PET-OMat-S (machine-learned potential) predicts that Mg substituting for Al in B20 PtAl (P213) (1 in 16) has a substitution energy E_sub of 0.54 eV.